crystal & symmetry & method & remark & result \\
\hline
Mg$_{2}$ZnCdCl$_{8}$ & P$\bar{1}$, #2 & PBE+D3(BJ) & - & Hill shear modulus 11.35 GPa; Young's modulus (Voigt–Reuss–Hill average) 29.02 GPa; maximum zone-centre vibrational frequency of the computational cell 321.0 1/cm; energy of mixing ΔE$_{mix}$ (reference states: MgCdCl$_{4}$ and MgZnCl$_{4}$, both in space group C2/m) 4.380 meV atom⁻¹ \\
Hg4ZnTe5 & Imm2 & PET-OMat-S+D3(BJ) (machine-learned potential) & - & Hill shear modulus 14.11 GPa; Young's modulus (Voigt–Reuss–Hill average) 37.89 GPa; isotropic Poisson ratio (VRH) 0.343; longitudinal wave speed c$_{L}$ in a polycrystal 2.819 km s⁻¹; aggregate shear-wave velocity V$_{S}$ 1.378 km s⁻¹; Debye temperature (elastic) 142.7 K \\
YSc2N3 & P-3m1 & PET-OMat-S (machine-learned potential) & - & Hill shear modulus 133.4 GPa; Young's modulus (Voigt–Reuss–Hill average) 319.7 GPa; elastic stiffness c11 353.9 GPa; elastic stiffness c12 92.87 GPa; elastic stiffness c13 80.81 GPa; elastic stiffness c33 371.7 GPa \\
HfZr$_{3}$C$_{2}$N$_{2}$ & Cm, #8 & PET-OMat-S (machine-learned potential) & - & Hill shear modulus 158.1 GPa; Young's modulus (Voigt–Reuss–Hill average) 386.6 GPa; isotropic Poisson ratio (VRH) 0.223 \\
Ga$_{2}$TeSe & P$\bar{6}$m2, #187 & PBEsol+D3 & doubtful & Hill shear modulus 19.98 GPa; Young's modulus (Voigt–Reuss–Hill average) 50.26 GPa; elastic stiffness c11 79.37 GPa; elastic stiffness c12 21.32 GPa; elastic stiffness c13 22.32 GPa; elastic stiffness c33 38.48 GPa \\
In4Ga2Se3S3 & Cm & PET-OMat-S+D3(BJ) (machine-learned potential) & - & Hill shear modulus 14.63 GPa; Young's modulus (Voigt–Reuss–Hill average) 37.12 GPa; isotropic Poisson ratio (VRH) 0.269 \\
MgZn$_{3}$O$_{4}$ & P$\bar{4}$3m, #215 & rigid-ion Morse (force field) & - & Hill shear modulus 35.85 GPa; Young's modulus (Voigt–Reuss–Hill average) 99.27 GPa; energy of mixing ΔE$_{mix}$ (reference states: ZnO and MgO, both in space group F$\bar{4}$3m) -0.14 meV atom⁻¹ \\
Sr$_{2}$ZrTiO$_{6}$ & P4/m, #83 & MACE-MPA-0+D3(BJ) (machine-learned potential) & - & Hill shear modulus 99.37 GPa; Young's modulus (Voigt–Reuss–Hill average) 247.9 GPa; maximum zone-centre vibrational frequency of the computational cell 774.8 1/cm; isotropic Poisson ratio (VRH) 0.247; longitudinal wave speed c$_{L}$ in a polycrystal 7.540 km s⁻¹; aggregate shear-wave velocity V$_{S}$ 4.369 km s⁻¹ \\